Computed values

## Cd3Hg2S4Te (space group Imm2)
PET-MAD-S 1.6 (machine-learned potential) results
atomic volume: 27.4 Å³ per atom

## Ga<sub>2</sub>CaTe<sub>4</sub> (space group Cccm, #66)
DFT-r2SCAN results
effective mass of electrons: 0.24 m₀

## AuCs<sub>5</sub>I<sub>4</sub> (space group I4/mmm, #139)
DFT-PBEsol results
lowest optical-branch frequency at the BZ center (negative for an imaginary mode): 10.93 1/cm
average high-frequency dielectric constant: 3.026
long-wavelength index of refraction (isotropic average): 1.739
Δn (n<sub>e</sub> − n<sub>o</sub>): -0.001

## AuYSTe (space group R-3m, #166), fixed LaAuSTe cell
rVV10 results
mean NN distance: 2.773 angstrom
avg. NN distance at the Y site (4 neighbors): 2.835 angstrom

## Ni<sub>3</sub>CuMo<sub>2</sub>Ti<sub>6</sub> (space group I4mm, #107)
MS-B86bl results
density of states within about 0.4 eV of the Fermi energy: 1.052 states/eV per atom

## Zn<sub>2</sub>CdBe<sub>3</sub>Te<sub>6</sub> (space group P3m1, #156)
PBE0 results
calculated minimum direct band gap: 2.945 eV

## InScN<sub>2</sub> (space group R3m, #160)
DFT-PBEsol results
atomic volume: 14.8 Å³ per atom

## Zn<sub>4</sub>MgSSe<sub>4</sub> (space group I-4m2, #119), under uniaxial strain of +2% in the [001] direction
r²SCAN+D4 results
calculated minimum direct band gap: 2.205 eV

## Al<sub>2</sub>Mg<sub>2</sub>S<sub>3</sub>Te<sub>2</sub> (space group P-3m1, #164)
HSE06+D3 results
lattice parameter along the a axis: 3.929 angstrom
lattice constant c: 16.12 angstrom
calculated density: 3.499 g cm⁻³
mean NN distance: 2.419 angstrom
smallest first-neighbour distance of tellurium: 2.616 angstrom
longest Te–X distance (X = first-shell neighbor): 2.616 angstrom

## Bi<sub>4</sub>S<sub>3</sub>SeTe<sub>2</sub> (space group R3m, #160)
PET-MAD-S 1.6+D3(BJ) (machine-learned potential) results
lowest optical-branch frequency at the BZ center (negative for an imaginary mode): 17.14 1/cm

## lithium aluminum diselenide (space group I-42d, #122), fixed LiAlS<sub>2</sub> cell
HSE06+BSE results
RI at 589 nm (incl. excitons): 2.458

## RhTiLiGe (space group F-43m, #216)
PET-OMAD-S (machine-learned potential) results
lowest optical-branch frequency at the BZ center (negative for an imaginary mode): 193.2 1/cm
average lattice thermal conductivity at room temperature: 13.67 W/m·K
average κ<sub>L</sub> at room temperature (isotopically pure): 14.17 W/m·K

## Cu<sub>2</sub>CaSiTe<sub>4</sub> (space group I-42m, #121)
PBEsol+U+D4 results
calculated band gap: 0.95 eV

## GdBa<sub>2</sub>SbO<sub>6</sub> (space group Fm-3m, #225)
DFT-HSE06 results
remark: without LO-TO splitting
highest optical phonon frequency at Γ: 772 1/cm

## In2AgSn2 (space group P-3m1)
DFT-r2SCAN results
calculated band gap: 0.00 eV

## Sc<sub>3</sub>Sb<sub>2</sub>Te (space group P-3m1, #164)
DFT-PBEsol results
calculated band gap: 0.00 eV